{"formula": "EuGe2-type calcium disilicide", "case": "(11-20) surface plane, film thickness 15.5 Å", "xc": "DFT (PBEsol)", "DOS within ~0.2 eV of E_F [states/eV per atom]": 0.261}
{"formula": "IrO2", "sg": "P42/mnm", "case": "N substituting for O, 1 in 16", "xc": "DFT (PBE)", "DOS within ~0.4 eV of E_F [states/eV per atom]": 0.455}
{"formula": "rhombohedral CdInO4Sc", "sg": "R3m, rhombohedral", "case": "(11-20) surface plane, film thickness 5.2 Å", "xc": "DFT-LDA", "E_vac − E_VBM [eV]": 5.73}
{"formula": "monoclinic ordered Ge0.25Si0.75", "sg": "P2_1/m, monoclinic", "case": "(010) surface plane, 5.8-Å-thick slab passivated with hydrogen", "xc": "HSE06 hybrid DFT", "E_vac − E_VBM [eV]": 5.61}